First-principles data

* a-HfO2 (6.7 OH/nm²), HfCl4 adsorbed on a full inhibitor layer of methanethiol (bound by MeSH + OH* → CH3S* + H2O; 3.3 per nm²), less one molecule per cell,, in-plane cell area 1.19 nm²: transition-state theory on rev-vdW-DF2//r2SCAN+rVV10 (remark: not checked against measurements; one patch of a glass that a learned potential made; with estimated vibrations) Arrhenius activation energy of molecular desorption (250 °C) 1.25 eV, log10 of the rate constant of molecular desorption in s⁻¹ (150 °C) 2.9, log10 of the rate constant of molecular desorption in s⁻¹ (250 °C) 5.7, log10 of the rate constant of molecular desorption in s⁻¹ (350 °C) 7.7
* methylated a-SiO2 (SiOCH model) with 2.8 Si-CH3 and 1.4 OH per nm², tris(dimethylamino)silane adsorbed on a full inhibitor layer of (dimethylamino)trimethylsilane (bound by SiMe3(NMe2) + H* → SiC3H9* + C2H7N; 0.7 per nm²), in-plane cell area 1.45 nm²: transition-state theory on optB88-vdW//r2SCAN+rVV10 (remark: not checked against measurements; one patch of a glass that a learned potential made; the slab may have a lower form; with estimated vibrations) Arrhenius activation energy of molecular desorption (250 °C) 0.92 eV, log10 of the rate constant of molecular desorption in s⁻¹ (150 °C) 7.4, log10 of the rate constant of molecular desorption in s⁻¹ (250 °C) 9.5, log10 of the rate constant of molecular desorption in s⁻¹ (350 °C) 10.9
* Ru(0001) (clean surface), tricarbonyl(trimethylenemethane)ruthenium adsorbed on a full inhibitor layer of benzenethiol (bound by PhSH → C6H5S* + ½ H2; 1.9 per nm²), less one molecule per cell,, in-plane cell area 1.57 nm²: transition-state theory on rev-vdW-DF2//r2SCAN+rVV10 (remark: not checked against measurements; with estimated vibrations) Arrhenius activation energy of molecular desorption (250 °C) 3.16 eV, log10 of the rate constant of molecular desorption in s⁻¹ (150 °C) -19.5, log10 of the rate constant of molecular desorption in s⁻¹ (250 °C) -12.3, log10 of the rate constant of molecular desorption in s⁻¹ (350 °C) -7.4
* W(110) (clean surface), H2 adsorbed on a full inhibitor layer of 2,2,6,6-tetramethyl-3,5-heptanedione (enol) (bound by Hthd → C11H19O2* + ½ H2; 1.3 per nm²), in-plane cell area 1.48 nm²: transition-state theory on rev-vdW-DF2//r2SCAN+rVV10 (remark: r2SCAN+rVV10 missed its lab check on layers' densities and losses) Arrhenius activation energy of molecular desorption (250 °C) 0.01 eV, log10 of the rate constant of molecular desorption in s⁻¹ (150 °C) 12.2, log10 of the rate constant of molecular desorption in s⁻¹ (250 °C) 12.3, log10 of the rate constant of molecular desorption in s⁻¹ (350 °C) 12.3, log10 of the rate constant of molecular desorption in s⁻¹ (450 °C) 12.2
* clean (100)-oriented TiN surface, Mo(CO)6 adsorbed on a full inhibitor layer of CF3COOH (bound by CF3COOH → C2O2F3* + ½ H2; 5.6 per nm²), less one molecule per cell,, in-plane cell area 1.78 nm²: transition-state theory on optB88-vdW//r2SCAN+rVV10 (remark: not checked against measurements; with estimated vibrations) Arrhenius activation energy of molecular desorption (250 °C) 0.77 eV, log10 of the rate constant of molecular desorption in s⁻¹ (150 °C) 7.2, log10 of the rate constant of molecular desorption in s⁻¹ (250 °C) 9.0, log10 of the rate constant of molecular desorption in s⁻¹ (350 °C) 10.2